Calculated properties

With harmonic transition-state theory on rev-vdW-DF2, we obtain for surface decomposition of CH3CHCH* to CH2CHCH* + H* on the Si termination of tetragonal-phase MoSi2(112) (remark: this method missed its lab check on barriers) a log10 of the forward rate constant in s⁻¹ (200 °C) of 6.0, a log10 of the forward rate constant in s⁻¹ (300 °C) of 7.0, a log10 of the forward rate constant in s⁻¹ (400 °C) of 7.7 and a log10 of the backward rate constant in s⁻¹ (300 °C, per site at unit coverages) of 4.9.
With harmonic transition-state theory on RPBE//rev-vdW-DF2, we obtain for the reaction SiC* → C* + Si* on Ir(211) a log10 of the forward rate constant in s⁻¹ (200 °C) of 10.0, a log10 of the forward rate constant in s⁻¹ (300 °C) of 10.6, a log10 of the forward rate constant in s⁻¹ (400 °C) of 11.0 and a log10 of the backward rate constant in s⁻¹ (300 °C, per site at unit coverages) of 2.8.
Calculations on Al(N(CH3)2)3* + TiBr4* → Al(N(CH3)2)3Br* + TiBr3* on the Al-terminated γ-TiAl(110) surface with harmonic transition-state theory on r²SCAN+rVV10//rev-vdW-DF2 (remark: the same calculation in rev-vdW-DF2 missed its lab check on barriers; the energy of spin polarization is rev-vdW-DF2's; the program warned about an electronic state; the slab's lower magnetic state isn't used) yield a log10 of the forward rate constant in s⁻¹ (200 °C, per site at unit coverages) of 1.8, a log10 of the forward rate constant in s⁻¹ (300 °C, per site at unit coverages) of 3.8, a log10 of the forward rate constant in s⁻¹ (400 °C, per site at unit coverages) of 5.2 and a log10 of the backward rate constant in s⁻¹ (300 °C, per site at unit coverages) of 7.4.
With harmonic transition-state theory on RPBE//rev-vdW-DF2, we obtain for the reaction Al(C2H5)Cl* → Al(C2H5)* + Cl* on Al-terminated Al3Ti(110) a log10 of the forward rate constant in s⁻¹ (200 °C) of 10.8, a log10 of the forward rate constant in s⁻¹ (300 °C) of 11.1, a log10 of the forward rate constant in s⁻¹ (400 °C) of 11.4 and a log10 of the backward rate constant in s⁻¹ (300 °C, per site at unit coverages) of 12.1.
With harmonic transition-state theory on rev-vdW-DF2, we obtain for the loss of one I atom from adsorbed SiI(CH3)3 to the Cu(111) surface, leaving Si(CH3)3* and I* (remark: this method missed its lab check on barriers) a log10 of the forward rate constant in s⁻¹ (200 °C) of 5.0, a log10 of the forward rate constant in s⁻¹ (300 °C) of 6.3, a log10 of the forward rate constant in s⁻¹ (400 °C) of 7.2, a log10 of the backward rate constant in s⁻¹ (300 °C, per site at unit coverages) of 0.5 and a log10 of the reaction probability per collision from the gas (300 °C) of -4.4.
With harmonic transition-state theory on RPBE//rev-vdW-DF2, we obtain for the reaction H2O* → OH* + H* on Al-terminated Al3Ta(110) a log10 of the forward rate constant in s⁻¹ (200 °C) of 7.5, a log10 of the forward rate constant in s⁻¹ (300 °C) of 8.3, a log10 of the forward rate constant in s⁻¹ (400 °C) of 8.9, a log10 of the backward rate constant in s⁻¹ (300 °C, per site at unit coverages) of 2.1 and a log10 of the reaction probability per collision from the gas (300 °C) of -5.0.
Calculations on the reaction Cu(acac)2* → Cu(CH3C(O)CHC(CH2)O)(acac)* + H* on Al-terminated θ-CuAl2(001) precovered with 15.9 Al per nm² (1.83 nm² cell, acac: acetylacetonate) with harmonic transition-state theory on optB88-vdW//rev-vdW-DF2 (remark: the same calculation in rev-vdW-DF2 missed its lab check on clean surfaces' barriers; a bond is so stretched that an adsorbate may be little more than its pieces; an adsorbed state may be short-lived; it may split as it lands; may be too fast, as any rise to the separated fragments isn't counted) yield a log10 of the forward rate constant in s⁻¹ (200 °C) of 0.2, a log10 of the forward rate constant in s⁻¹ (300 °C) of 2.2 and a log10 of the forward rate constant in s⁻¹ (400 °C) of 3.7.
Calculations on the dissociation of adsorbed Si2H6 into 2 adsorbed SiH3 on Mo(110) with 2.9 preadsorbed (CH3)3CN per nm² (1.75 nm² cell) with harmonic transition-state theory on RPBE//rev-vdW-DF2 (remark: it may split as it lands; the path may rise further; only an estimate, as no saddle converged; the reactant is unbound in this method, so this means little) yield a log10 of the forward rate constant in s⁻¹ (200 °C) of 2.4, a log10 of the forward rate constant in s⁻¹ (300 °C) of 4.0 and a log10 of the forward rate constant in s⁻¹ (400 °C) of 5.0.
Calculations on the reaction (CH3)3CNH* → (CH3)3CN* + H* on Mo/N-terminated β-Mo2N(001) with harmonic transition-state theory on optB88-vdW//rev-vdW-DF2 (remark: the same calculation in rev-vdW-DF2 missed its lab check on barriers) yield a log10 of the forward rate constant in s⁻¹ (200 °C) of 4.4, a log10 of the forward rate constant in s⁻¹ (300 °C) of 6.1, a log10 of the forward rate constant in s⁻¹ (400 °C) of 7.2 and a log10 of the backward rate constant in s⁻¹ (300 °C, per site at unit coverages) of 1.2.
With harmonic transition-state theory on r²SCAN+rVV10//rev-vdW-DF2, we obtain for the fragmentation of cyclo[CH(SiCl2)CHCHCHCH] into Cp and SiCl2 (all species adsorbed) on the (210) plane of TiSi (Si termination, axes ordered b < c < a) (remark: the same calculation in rev-vdW-DF2 missed its lab check on barriers; the saddle has no imaginary mode on a rigid slab; the saddle is mainly another motion than the bond's breaking) a log10 of the forward rate constant in s⁻¹ (200 °C) of 7.6, a log10 of the forward rate constant in s⁻¹ (300 °C) of 8.3, a log10 of the forward rate constant in s⁻¹ (400 °C) of 8.8 and a log10 of the backward rate constant in s⁻¹ (300 °C, per site at unit coverages) of 6.9.
With harmonic transition-state theory on r²SCAN+rVV10//rev-vdW-DF2, we obtain for Cp ligand loss from Al(N(CH3)2)2(Cp)* to give Al(N(CH3)2)2* and adsorbed Cp on the Al/Co-terminated (110) surface of CoAl (remark: the same calculation in rev-vdW-DF2 missed its lab check on barriers; the program warned about an electronic state; the energy of spin polarization is rev-vdW-DF2's; the slab's lower magnetic state isn't used) a log10 of the forward rate constant in s⁻¹ (200 °C) of 7.8, a log10 of the forward rate constant in s⁻¹ (300 °C) of 8.8 and a log10 of the forward rate constant in s⁻¹ (400 °C) of 9.6.
Calculations on the reaction AlH3(N(CH3)3)* → AlH2(N(CH3)3)* + H* on Al/Ir-terminated IrAl(110) with harmonic transition-state theory on rev-vdW-DF2 (remark: this method missed its lab check on barriers; it probably has a faster way to split) yield a log10 of the forward rate constant in s⁻¹ (200 °C) of 11.9, a log10 of the forward rate constant in s⁻¹ (300 °C) of 12.1, a log10 of the forward rate constant in s⁻¹ (400 °C) of 12.3 and a log10 of the reaction probability per collision from the gas (300 °C) of 0.0.
Calculations on the loss of one F atom from adsorbed WF2 to the W(110) surface, leaving WF* and F* with harmonic transition-state theory on r²SCAN+rVV10//rev-vdW-DF2 (remark: the same calculation in rev-vdW-DF2 missed its lab check on barriers) yield a log10 of the forward rate constant in s⁻¹ (200 °C) of 5.0, a log10 of the forward rate constant in s⁻¹ (300 °C) of 6.5, a log10 of the forward rate constant in s⁻¹ (400 °C) of 7.5 and a log10 of the backward rate constant in s⁻¹ (300 °C, per site at unit coverages) of 7.6.
With harmonic transition-state theory on RPBE//rev-vdW-DF2, we obtain for dissociation of adsorbed BBB into B2* and B* on Al-terminated RuAl(100) (remark: the saddle has no imaginary mode on a rigid slab) a log10 of the forward rate constant in s⁻¹ (200 °C) of -8.0, a log10 of the forward rate constant in s⁻¹ (300 °C) of -4.3, a log10 of the forward rate constant in s⁻¹ (400 °C) of -1.8 and a log10 of the backward rate constant in s⁻¹ (300 °C, per site at unit coverages) of 11.5.
With harmonic transition-state theory on r²SCAN+rVV10//rev-vdW-DF2, we obtain for the elementary step SiHF3* → SiHF2* + F* on the Ru/Si-terminated (110) surface of RuSi in the CsCl structure type (remark: the same calculation in rev-vdW-DF2 missed its lab check on barriers; a pose with a barely broken bond is lower; the barrier may be too low, as DFT didn't follow the whole path; it probably has a faster way to split; DFT didn't follow the whole path) a log10 of the forward rate constant in s⁻¹ (200 °C) of 1.0, a log10 of the forward rate constant in s⁻¹ (300 °C) of 2.8 and a log10 of the forward rate constant in s⁻¹ (400 °C) of 4.1.
Calculations on the reaction cyclo[C(CH3)CH2CH2CHCH]* → MeCpH* + H* on Rh(111) (MeCpH: 1-methylcyclopentadiene) with harmonic transition-state theory on rev-vdW-DF2 (remark: this method missed its lab check on barriers; the saddle is mainly another motion than the bond's breaking) yield a log10 of the forward rate constant in s⁻¹ (200 °C) of 8.9, a log10 of the forward rate constant in s⁻¹ (300 °C) of 9.6, a log10 of the forward rate constant in s⁻¹ (400 °C) of 10.0 and a log10 of the backward rate constant in s⁻¹ (300 °C, per site at unit coverages) of 5.1.
With harmonic transition-state theory on optB88-vdW//rev-vdW-DF2, we obtain for the *AlH(N(CH3)3) → *Al(N(CH3)3) + *H step on ruthenium (0001) (remark: the same calculation in rev-vdW-DF2 missed its lab check on barriers) a log10 of the forward rate constant in s⁻¹ (200 °C) of 12.8, a log10 of the forward rate constant in s⁻¹ (300 °C) of 12.9, a log10 of the forward rate constant in s⁻¹ (400 °C) of 13.0 and a log10 of the backward rate constant in s⁻¹ (300 °C, per site at unit coverages) of 12.6.
With harmonic transition-state theory on optB88-vdW//rev-vdW-DF2, we obtain for the fragmentation of surface-bound SiCl2OCH(CH2N(CH3)2)(CH3) into SiCl2 and 1-dimethylamino-2-propanolate (dmap) adsorbates on δ-Ni2Si(100) with nickel termination (lattice constants b < a < c) (dmap: 1-dimethylamino-2-propoxide) (remark: the same calculation in rev-vdW-DF2 missed its lab check on barriers; the barrier may be too low, as DFT didn't follow the whole path) a log10 of the forward rate constant in s⁻¹ (200 °C) of 0.5, a log10 of the forward rate constant in s⁻¹ (300 °C) of 2.7, a log10 of the forward rate constant in s⁻¹ (400 °C) of 4.2 and a log10 of the backward rate constant in s⁻¹ (300 °C, per site at unit coverages) of 7.1.
With harmonic transition-state theory on RPBE//rev-vdW-DF2, we obtain for CH3CH(CH3)NCHCHNC(CH3)CH3 loss from surface-bound Ni(CH3CH(CH3)NCHCHNC(CH3)CH3), with both fragments remaining adsorbed, on Ni/Si-terminated NiSi(111) (remark: the saddle has no imaginary mode on a rigid slab; the barrier may be far too high, as the path may not begin at the reactant's lowest pose) a log10 of the forward rate constant in s⁻¹ (200 °C) of 8.5, a log10 of the forward rate constant in s⁻¹ (300 °C) of 9.3 and a log10 of the forward rate constant in s⁻¹ (400 °C) of 9.8.
Calculations on the dissociation of adsorbed CH3CCH2 into adsorbed CH3CCH and adsorbed H on the Si-terminated (021) surface of C49-TiSi2 (indexed with a < c < b) with harmonic transition-state theory on r²SCAN+rVV10//rev-vdW-DF2 (remark: the same calculation in rev-vdW-DF2 missed its lab check on barriers) yield a log10 of the forward rate constant in s⁻¹ (200 °C) of 8.5, a log10 of the forward rate constant in s⁻¹ (300 °C) of 9.3, a log10 of the forward rate constant in s⁻¹ (400 °C) of 9.8 and a log10 of the backward rate constant in s⁻¹ (300 °C, per site at unit coverages) of 7.3.
With harmonic transition-state theory on RPBE//rev-vdW-DF2, we obtain for the elementary step CH3N* → CH2N* + H* on the Si-terminated (011) surface of IrSi (axes b < a < c) a log10 of the forward rate constant in s⁻¹ (200 °C) of 9.8, a log10 of the forward rate constant in s⁻¹ (300 °C) of 10.3, a log10 of the forward rate constant in s⁻¹ (400 °C) of 10.7 and a log10 of the backward rate constant in s⁻¹ (300 °C, per site at unit coverages) of 5.3.
Calculations on TaI5(a) + Si(a) → TaI4(a) + SiI(a) on TaSi2(10-12) (Si-terminated) with harmonic transition-state theory on RPBE//rev-vdW-DF2 (remark: a lower path, on which other bonds change too, may exist; the barrier may be far too high, as the path may not begin at the reactant's lowest pose) yield a log10 of the forward rate constant in s⁻¹ (200 °C, per site at unit coverages) of 3.4, a log10 of the forward rate constant in s⁻¹ (300 °C, per site at unit coverages) of 5.1, a log10 of the forward rate constant in s⁻¹ (400 °C, per site at unit coverages) of 6.2 and a log10 of the backward rate constant in s⁻¹ (300 °C, per site at unit coverages) of -5.3.
Calculations on the surface reaction Al(N(CH3)2)3Cl(ads) → Al(N(CH3)2)3(ads) + Cl(ads) on NiAl(110) with mixed Al/Ni termination with harmonic transition-state theory on optB88-vdW//rev-vdW-DF2 (remark: the same calculation in rev-vdW-DF2 missed its lab check on barriers) yield a log10 of the forward rate constant in s⁻¹ (200 °C) of 7.1, a log10 of the forward rate constant in s⁻¹ (300 °C) of 8.4, a log10 of the forward rate constant in s⁻¹ (400 °C) of 9.2 and a log10 of the backward rate constant in s⁻¹ (300 °C, per site at unit coverages) of 5.8.
Calculations on the reaction SiHCl* → SiCl* + H* on Co(0001) with harmonic transition-state theory on r²SCAN+rVV10//rev-vdW-DF2 (remark: the same calculation in rev-vdW-DF2 missed its lab check on barriers; the path may rise further; only an estimate, as no saddle converged; further bonds break past the saddle) yield a log10 of the forward rate constant in s⁻¹ (200 °C) of 10.0, a log10 of the forward rate constant in s⁻¹ (300 °C) of 10.5, a log10 of the forward rate constant in s⁻¹ (400 °C) of 10.9 and a log10 of the backward rate constant in s⁻¹ (300 °C, per site at unit coverages) of 6.4.